crystal; space group; case; functional; result
Ti3Se3S; P63/m; -; r2SCAN; net magnetic moment 0.00 μB per atom
orthorhombic perovskite yttrium cobaltite; -; -; r2SCAN+U; "shear modulus 111 GPa; Young's modulus 285 GPa"
BaTi(AsO4)2; C2/m; -; r2SCAN+rVV10; "density 4.43 g/cm³; energy above competing phases -3 meV/atom; cohesive energy 5.34 eV/atom"
yttrium(III) telluride (Y2Te3); Fddd; -; r2SCAN+rVV10; bulk modulus 35 GPa
Sc3S4; I4/mmm; (100) surface; r2SCAN; work function 3.71 eV
erbium niobate (ErNbO4); C2/c; -; r2SCAN; "shear modulus 65 GPa; Young's modulus 173 GPa"
TiRu4Al3; Im-3m; -; r2SCAN; bulk modulus 225 GPa
ordoñezite (zinc antimonate); -; (110) slab; r2SCAN; ionization potential 7.60 eV
CaFe3Ti4O12; Im-3; gap: HSE06, wavelength: 589, thickness: 500; r2SCAN+U with independent particles and HSE06's gap; "spread of the onset of absorption between polarisations 0.00 eV; absorption coefficient at 589 nm 0.01 per μm; limiting solar efficiency of a film 500 nm thick 13.7 %; electronic permittivity by independent particles 5.90"
TiSn2O6; P-421m; -; G0W0@r2SCAN (with r2SCAN's spin-orbit coupling added); computed excess of the least direct gap over the band gap by G0W0 with spin-orbit coupling 0.00 eV
MgHg4Te5; I-4; -; r2SCAN+rVV10; "density 7.06 g/cm³; energy above competing phases 10 meV/atom; cohesive energy 2.04 eV/atom"
bismuth oxyselenide (Bi2O2Se); I4/mmm; -; QSGW with the vertex; "band gap by QSGW with the vertex 1.22 eV; least direct gap by QSGW with the vertex 2.22 eV"
Gd2RuCd; Fm-3m; (110) slab, slab: large; RPBE; adsorption energy of CO by RPBE -1.91 eV
Ba3V2O8; R-3m; neutral O vacancy, O-rich; r2SCAN+rVV10; formation energy 5.63 eV
YZr4N5; Immm; -; r2SCAN; "shear modulus 157 GPa; Young's modulus 387 GPa"
GdPdIn; Pnma; -; r2SCAN; computed band gap 0.00 eV